DFT results

formula & system & functional & remark & initial-state chemical shift of the Ga 1s binding energy from its mean in the defect-free film [eV] & initial-state ΔBE(Ga 1s) vs. the same atom without the defect [eV] \\
\hline
non-crystalline InGaZnO4 formed by cooling at 3 kelvin per picosecond & Ga atom (bonded to 5 O; 2.31 Å from the defect) at an O vacancy holding two H (charge 0; as two H on metals; the missing O was bonded to 3 In and 1 Zn; nearest metals Zn at 1.9 Å, In at 2.2 Å, In at 2.2 Å, In at 2.3 Å and Ga at 3.1 Å) & r²SCAN & not checked against measurements; a learned potential made the glass; with the core hole its sign may differ & 0.07 & 0.06 \\
amorphous In-Ga-O with In:Ga = 1:5 & Ga atom (with a share of the trapped electrons; neighbours O at 1.91, 1.92 and 1.96 Å; nearest metal Ga at 2.57 Å; 1.44 Å from the defect) at an O vacancy (charge 0; the missing O was bonded to 3 Ga; nearest metals Ga at 1.4 Å, Ga at 1.5 Å, Ga at 2.3 Å, Ga at 2.7 Å and Ga at 3.4 Å) & r²SCAN & not checked against measurements; a learned potential made the glass; includes a lasting rearrangement of the glass; with the core hole its sign may differ & 0.46 & 0.52 \\
amorphous InGaZnO_x (In/Ga/Zn molar ratio 4/1/1) & Ga atom (bonded to 4 O; 2.24 Å from the defect) at interstitial H (charge -1; as H on metal; nearest metals Zn at 1.7 Å, In at 2.1 Å, Ga at 2.2 Å, In at 3.2 Å and In at 3.7 Å) & r²SCAN & not checked against measurements; a learned potential made the glass; usually not the lowest form at this charge; includes a lasting rearrangement of the glass; without the cell's charged background, about 0.2 eV higher per unit of positive charge; with the core hole its sign may differ & 0.25 & 0.26 \\
amorphous Ga-Zn-O with Ga:Zn = 2:1 & Ga atom (bonded to 4 O; 2.26 Å from the defect) at an O vacancy (charge 0; the missing O was bonded to 3 Ga; nearest metals Ga at 1.4 Å, Ga at 1.6 Å, Ga at 2.3 Å, Ga at 3.4 Å and Zn at 3.4 Å) & r²SCAN & not checked against measurements; a learned potential made the glass; with the core hole its sign may differ & 1.19 & 0.43 \\
amorphous InGaZnO_x (In/Ga/Zn molar ratio 2/2/1) & Ga atom (bonded to 5 O; 3.75 Å from the defect) at interstitial H (charge -1; as a hydroxyl; nearest metals In at 2.5 Å, Zn at 2.5 Å, In at 2.9 Å, Zn at 3.0 Å and In at 3.2 Å) & r²SCAN & not checked against measurements; a learned potential made the glass; metals trap two of the electrons, and in HSE06 such forms are almost never as stable as charge +1; includes a lasting rearrangement of the glass; without the cell's charged background, about 0.2 eV higher per unit of positive charge; with the core hole its sign may differ & -0.31 & -0.10 \\
amorphous In-Ga-O with In:Ga = 1:1 & Ga atom (neighbours O at 1.81, 1.85 and 1.86 Å; H at 1.58 Å; nearest metal Ga at 2.98 Å; 1.58 Å from the defect) at an O vacancy holding one H (charge -1; as H on metal; the missing O was bonded to 2 In and 1 Ga; nearest metals Ga at 1.7 Å, In at 2.3 Å, In at 2.4 Å, Ga at 3.1 Å and In at 3.2 Å) & r²SCAN & not checked against measurements; a learned potential made the glass; metals trap two of the electrons, and in HSE06 such forms are almost never as stable as charge +1; without the cell's charged background, about 0.2 eV higher per unit of positive charge; with the core hole its sign may differ & 0.25 & 0.22 \\
amorphous Ga-Zn-O with Ga:Zn = 5:1 & Ga atom (bonded to 5 O; 3.53 Å from the defect) at interstitial H (charge -1; as a hydroxyl; nearest metals Ga at 2.3 Å, Zn at 2.8 Å, Ga at 3.0 Å, Ga at 3.1 Å and Ga at 3.1 Å) & r²SCAN & not checked against measurements; a learned potential made the glass; metals trap two of the electrons, and in HSE06 such forms are almost never as stable as charge +1; without the cell's charged background, about 0.2 eV higher per unit of positive charge; with the core hole its sign may differ & -0.01 & 0.12 \\
amorphous-phase Ga2O3 & Ga atom (bonded to 4 O; 2.59 Å from the defect) at interstitial H (charge -1; as a hydroxyl; nearest metals Ga at 2.4 Å, Ga at 2.5 Å, Ga at 2.5 Å, Ga at 2.6 Å and Ga at 2.7 Å) & r²SCAN & not checked against measurements; a learned potential made the glass; metals trap two of the electrons, and in HSE06 such forms are almost never as stable as charge +1; includes a lasting rearrangement of the glass; without the cell's charged background, about 0.2 eV higher per unit of positive charge; with the core hole its sign may differ & 0.63 & 0.05 \\
amorphous InGaZnO_x (In/Ga/Zn molar ratio 1/3/6) & Ga atom (bonded to 4 O; 3.74 Å from the defect) at an O vacancy (charge +2; the missing O was bonded to 1 Ga and 2 Zn; nearest metals Ga at 1.8 Å, Zn at 2.6 Å, Zn at 3.0 Å, Zn at 3.3 Å and Zn at 3.5 Å) & r²SCAN & not checked against measurements; a learned potential made the glass; includes a lasting rearrangement of the glass; without the cell's charged background, about 0.2 eV higher per unit of positive charge; with the core hole its sign may differ & 0.38 & 0.38 \\
amorphous InGaZnO_x (In/Ga/Zn molar ratio 5/1/6) & Ga atom (with a share of the trapped electrons; neighbours O at 1.82, 1.86 and 1.91 Å; nearest metal In at 2.71 Å; 1.48 Å from the defect) at an O vacancy (charge 0; the missing O was bonded to 1 In, 1 Ga and 2 Zn; nearest metals Ga at 1.5 Å, In at 2.0 Å, Zn at 2.1 Å, Zn at 2.8 Å and Zn at 2.9 Å) & r²SCAN & not checked against measurements; a learned potential made the glass; with the core hole its sign may differ & 0.03 & 0.20 \\
amorphous In-Ga-Zn oxide (In:Ga:Zn = 3:1:2) & Ga atom (bonded to 4 O and 1 H; to 5 O without the defect; 1.73 Å from the defect) at an O vacancy holding two H (charge 0; as two H on metals; the missing O was bonded to 1 In, 1 Ga and 2 Zn; nearest metals Zn at 1.9 Å, Ga at 1.9 Å, Zn at 2.2 Å, In at 2.8 Å and Ga at 3.4 Å) & r²SCAN & not checked against measurements; a learned potential made the glass; with the core hole its sign may differ & 0.18 & -0.19 \\
amorphous Ga-Zn-O with Ga:Zn = 1:1 & Ga atom (with a share of the trapped electrons; neighbours O at 1.82, 1.92 and 1.96 Å; nearest metal Zn at 2.43 Å; 1.38 Å from the defect) at an O vacancy (charge 0; the missing O was bonded to 2 Ga and 1 Zn; nearest metals Ga at 1.4 Å, Zn at 1.8 Å, Ga at 2.1 Å, Ga at 3.3 Å and Zn at 3.3 Å) & r²SCAN & not checked against measurements; a learned potential made the glass; with the core hole its sign may differ & -0.01 & 0.06 \\
amorphous InGaZnO_x (In/Ga/Zn molar ratio 1/3/2) & Ga atom (bonded to 5 O; 3.87 Å from the defect) at interstitial H (charge +1; as a hydroxyl; nearest metals Zn at 2.4 Å, Zn at 2.5 Å, Ga at 2.6 Å, Zn at 2.7 Å and In at 2.7 Å) & r²SCAN & not checked against measurements; a learned potential made the glass; without the cell's charged background, about 0.2 eV higher per unit of positive charge; with the core hole its sign may differ & 0.44 & 0.25 \\
amorphous InGaZnO_x (In/Ga/Zn molar ratio 1/1/4) & Ga atom (bonded to 4 O; 3.34 Å from the defect) at interstitial H (charge -1; as H on metal; nearest metals Ga at 1.6 Å, Zn at 2.6 Å, Zn at 2.9 Å, Zn at 3.0 Å and Zn at 3.0 Å) & r²SCAN & not checked against measurements; a learned potential made the glass; usually not the lowest form at this charge; without the cell's charged background, about 0.2 eV higher per unit of positive charge; with the core hole its sign may differ & -0.01 & 0.04 \\
amorphous Ga-Zn-O with Ga:Zn = 1:2 & Ga atom (neighbours O at 1.80, 1.85, 1.85 and 1.87 Å; nearest metal Ga at 2.93 Å; 3.14 Å from the defect) at interstitial H (charge +1; as a hydroxyl; nearest metals Zn at 2.3 Å, Ga at 2.4 Å, Ga at 2.8 Å, Zn at 3.0 Å and Zn at 3.1 Å) & r²SCAN & not checked against measurements; a learned potential made the glass; includes a lasting rearrangement of the glass; without the cell's charged background, about 0.2 eV higher per unit of positive charge; with the core hole its sign may differ & -0.06 & 0.41 \\
amorphous In-Ga oxide (In:Ga = 2:1) & Ga atom (bonded to 4 O; 3.76 Å from the defect) at interstitial H (charge +1; as a hydroxyl; nearest metals Ga at 2.4 Å, In at 2.7 Å, Ga at 2.8 Å, Ga at 3.0 Å and In at 3.2 Å) & r²SCAN & not checked against measurements; a learned potential made the glass; without the cell's charged background, about 0.2 eV higher per unit of positive charge; with the core hole its sign may differ & -0.09 & 0.03 \\
amorphous InGaZnO_x (In/Ga/Zn molar ratio 1/1/2) & Ga atom (bonded to 4 O; 3.35 Å from the defect) at an O vacancy holding two H (charge 0; as two H on metals; the missing O was bonded to 2 In and 2 Zn; nearest metals Zn at 1.8 Å, In at 2.2 Å, In at 2.4 Å, Zn at 3.0 Å and Ga at 3.4 Å) & r²SCAN & not checked against measurements; a learned potential made the glass; with the core hole its sign may differ & 0.15 & 0.03 \\
amorphous In-Ga-O with In:Ga = 1:2 & Ga atom (bonded to 4 O; 2.71 Å from the defect) at interstitial H (charge +1; as a hydroxyl; nearest metals Ga at 2.4 Å, Ga at 2.4 Å, Ga at 2.7 Å, Ga at 2.8 Å and Ga at 3.0 Å) & r²SCAN & not checked against measurements; a learned potential made the glass; includes a lasting rearrangement of the glass; without the cell's charged background, about 0.2 eV higher per unit of positive charge; with the core hole its sign may differ & 0.28 & 0.02 \\
amorphous InGaZnO_x (In/Ga/Zn molar ratio 1/4/1) & Ga atom (bonded to 5 O; 3.04 Å from the defect) at an O vacancy holding two H (charge 0; as two H on metals; the missing O was bonded to 1 In and 2 Ga; nearest metals Ga at 2.1 Å, Ga at 2.4 Å, In at 2.5 Å, Ga at 2.9 Å and Ga at 3.3 Å) & r²SCAN & not checked against measurements; a learned potential made the glass; with the core hole its sign may differ & -0.34 & 0.08 \\
amorphous In-Ga-O with In:Ga = 3:1 & Ga atom (neighbours O at 1.86, 1.89 and 1.89 Å; H at 1.53 Å; nearest metal In at 3.00 Å; 1.53 Å from the defect) at an O vacancy holding two H (charge 0; as two H on metals; the missing O was bonded to 1 In and 2 Ga; nearest metals Ga at 1.8 Å, In at 2.2 Å, Ga at 2.5 Å, Ga at 2.9 Å and Ga at 3.5 Å) & r²SCAN & not checked against measurements; a learned potential made the glass; with the core hole its sign may differ & -0.62 & -0.59 \\
amorphous In-Ga-Zn oxide (In:Ga:Zn = 2:3:1) & Ga atom (bonded to 4 O; 3.37 Å from the defect) at an O vacancy holding one H (charge -1; as H on metal; the missing O was bonded to 1 In, 2 Ga and 1 Zn; nearest metals Zn at 1.5 Å, Ga at 1.8 Å, Ga at 2.1 Å, Zn at 2.6 Å and In at 3.6 Å) & r²SCAN & not checked against measurements; a learned potential made the glass; metals trap two of the electrons, and in HSE06 such forms are almost never as stable as charge +1; without the cell's charged background, about 0.2 eV higher per unit of positive charge; with the core hole its sign may differ & -0.26 & 0.04 \\
amorphous InGaZnO_x (In/Ga/Zn molar ratio 1/2/1) & Ga atom (bonded to 4 O; 3.73 Å from the defect) at interstitial H (charge -1; as H on metal; nearest metals Zn at 1.8 Å, In at 1.9 Å, Zn at 2.8 Å, Ga at 3.0 Å and Zn at 3.2 Å) & r²SCAN & not checked against measurements; a learned potential made the glass; usually not the lowest form at this charge; includes a lasting rearrangement of the glass; without the cell's charged background, about 0.2 eV higher per unit of positive charge; with the core hole its sign may differ & -0.50 & -0.30 \\